Calculations on MnSc<sub>2</sub>TiO<sub>6</sub> (manganese scandium titanium oxide) (space group P2<sub>1</sub>/c, No. 14) with r2SCAN+U yield an elastic constant (C11) of 234 GPa, an elastic constant (C12) of 74.5 GPa, an elastic constant (C13) of 55.6 GPa, an elastic constant (C22) of 356 GPa, an elastic constant (C23) of 109 GPa and an elastic constant (C33) of 148 GPa.
With r²SCAN, we obtain for Ca<sub>2</sub>ZnAsP (space group P2<sub>1</sub>/m, No. 11) an elastic constant (C11) of 81.5 GPa, an elastic constant (C12) of 46.4 GPa, an elastic constant (C13) of 42.8 GPa, an elastic constant (C22) of 111 GPa, an elastic constant (C23) of 22.3 GPa and an elastic constant (C33) of 92.1 GPa.
Calculations on the Zr-Cr-Pd compound Zr<sub>2</sub>CrPd<sub>9</sub> (space group P4/mmm, No. 123) with r²SCAN yield an elastic constant (C11) of 255 GPa, an elastic constant (C12) of 135 GPa, an elastic constant (C13) of 135 GPa, an elastic constant (C33) of 248 GPa, an elastic constant (C44) of 98.6 GPa and an elastic constant (C66) of 98.5 GPa.
Calculations on C<sub>6</sub>H<sub>13</sub>NO<sub>3</sub> (space group P-1, No. 2) with r2SCAN+rVV10 yield an elastic constant (C45) of 2.6 GPa, an elastic constant (C46) of -0.3 GPa and an elastic constant (C56) of -3.7 GPa.